Computed values

SevenNet-0 (machine-learned potential) gives Y3Zn2Ga (P4/mmm) a second-order elastic constant C44 of 20.19 GPa, a Voigt-Reuss-Hill Poisson ratio ν_VRH of 0.361, a longitudinal wave velocity of the polycrystalline aggregate of 3.976 km s⁻¹, a transverse sound velocity vt of the polycrystalline aggregate of 1.854 km s⁻¹ and an elastic-constant Debye temperature TD of 218.4 K.

DFT (PBEsol) predicts that Sr3Ti2SnO9 (P-3m1) (uniaxial [11-20] strain of -1.2%) has an elastic strain energy of 1.445 meV/atom and a uniaxial tensile stress (negative in compression) of -3.144 GPa.

DFT (PBEsol) predicts that In2Al2NAs3 (P3m1) (remark: without LO-TO splitting) has an ω_max(Γ) of 504 cm^-1.

r2SCAN meta-GGA predicts that MgZrRuAu (P4mm) has a D(E) averaged from about 0.2 eV below to about 0.2 eV above EF of 0.480 states/eV per atom, an average vF of 4.895 10⁵ m/s, a ħω_p (directional average) of 4.838 eV, a Drude ħω_p (ab-plane component) of 4.349 eV, a c-axis unscreened plasma energy of 5.691 eV and an orientation-averaged ρλ product of 13.23 10⁻¹⁶ Ω m².

r²SCAN+D3(BJ)-ATM gives ScGaN2 (P2/m) a mean electronic dielectric constant ε∞ of 8.311 and an isotropically averaged refractive index n(λ → ∞) of 2.883.

DFT (PBEsol) predicts that Ca3MgTe4 (P-43m) has an atomic volume of 40.6 Å^3/atom.

r²SCAN+rVV10 predicts that LiInO2 (R-3m) has an effective mass of electrons of 0.35 m_e.

HSE06 hybrid DFT gives HfFe5 (F-43m) (ε = +3.6% along [110], all other strain components zero) a theoretical energy gap of 0.00 eV.

DFT (PBEsol) gives YAlF6 (Fm-3m) a formation energy of -3.84 eV per atom.

In experiments on AlAs (zincblende, F-43m), the cohesive energy is 774 kJ/mol (heat of atomization at 298 K, from thermochemical data). AFQMC predicts that AlAs (P42/mnm) has an atomisation energy per atom of 3.816 eV per atom.

HSE06 hybrid DFT predicts that Tc2As3P5 (P1) (on the lattice of Mn2As3P5) has a theoretical Eg (direct) of 1.093 eV.

DFT (PBEsol) predicts that WNi2 (Immm) has an atomic volume of 12.0 Å^3/atom.